DFT results

At the PBEsol ΔSCF on r²SCAN+rVV10 geometries level, a surface Al atom (bonded to 3 O, and to N of the adsorbate; 0.4 Å above the adsorbate-free surface's top heavy atom) beside intact adsorbed NH on bare, unpassivated (0001) surface of the α polymorph of Al2O3 (0.73 nm⁻² coverage) shows a core-level Al 2p3/2 binding-energy shift (relative to the substrate's own line) of 0.04 eV.